DFT results

amorphous HfO₂ surface bearing 6.7 OH groups per nm², reaction [C2H5O]* + Hf(OtBu)4 → OtBu* + [C2H5O]Hf(OtBu)3 (Hf(OtBu)4 = tetrakis(tert-butoxo)hafnium) at a full inhibitor layer of ethanol (bound by EtOH + OH* → C2H5O* + H2O; 5.9 per nm²), 1.19 nm² supercell, gas pressure 10 Pa; transition-state theory on HSE06-D3(BJ)//r2SCAN+rVV10 (remark: not checked against measurements; crowded by its periodic images; from a constrained structure, not a true saddle; one patch of a glass that a learned potential made; the constraint may raise the top; with estimated vibrations); Arrhenius parameter Ea for the rate constant from the adsorbed state at 250 °C 3.11 eV; log10 of the forward rate constant from the adsorbed state (s⁻¹) at 250 °C -21.2
amorphous Al2O3 with 7.2 OH per nm², carrying the product of Mo(C6H6)2 → Mo(C6H6)* + C6H6, reaction Mo(C6H6)* + H2 → Mo(H2)* + C6H6 (with the co-reactant's H-H bond parted), 1.11 nm² cell, gas at 10 Pa; transition-state theory on rev-vdW-DF2//r2SCAN+rVV10 (remark: not checked against measurements; a higher saddle may lie on the way; a lower path may exist; a spin crossing wasn't calculated; an upper limit; one patch of a glass that a learned potential made; the precursor's own reaction is doubtful; the products lie above the transition state; the slab has a lower form); Arrhenius parameter Ea for the rate constant from the adsorbed state at 250 °C 0.58 eV; log10 of the forward rate constant from the adsorbed state (s⁻¹) at 250 °C 7.8; log10 of the probability of reaction per gas-surface collision at 250 °C -12.8
β-phase Si₃N₄(0001) covered by 6.0 OH and 6.0 NH per nm², reaction C4H12NSi* + H2 → C4H13NSi + H* at a full inhibitor layer of bis(dimethylamino)dimethylsilane (bound by SiMe2(NMe2)2 + H* → SiC4H12N* + C2H7N; 2.0 per nm²), 1.50 nm² supercell, gas pressure 10 Pa; transition-state theory on ωB97M-V//r2SCAN+rVV10 (remark: r2SCAN+rVV10 missed its lab check on layers' densities and losses; the slab has a lower form); Arrhenius parameter Ea for the rate constant from the adsorbed state at 250 °C 2.68 eV; log10 of the forward rate constant from the adsorbed state (s⁻¹) at 250 °C -17.0; log10 kr (reverse reaction, kr in s⁻¹) at 250 °C -2.0; Arrhenius desorption energy E_des of the gaseous product, T = 250 °C 0.52 eV; log10 k_des (k_des in s⁻¹) for the gaseous product at 250 °C 11.7; log10 of the probability of reaction per gas-surface collision at 250 °C -28.4
bare Ru(0001) surface, reaction Hf(NMe2)4 → C8H23HfN4* + H* (by C-H scission; Hf(NMe2)4 = tetrakis(dimethylamido)hafnium) at a full inhibitor layer of acetic acid (bound by AcOH → C2H3O2* + ½ H2; 7.6 per nm²), 1.57 nm² supercell, gas pressure 10 Pa; transition-state theory on rev-vdW-DF2//r2SCAN+rVV10 (remark: not checked against measurements; a higher saddle may lie on the way; the inhibitors move aside, over an unknown barrier; with estimated vibrations); Arrhenius parameter Ea for the rate constant from the adsorbed state at 250 °C 2.80 eV; log10 of the forward rate constant from the adsorbed state (s⁻¹) at 250 °C -18.3; log10 of the probability of reaction per gas-surface collision at 250 °C -33.8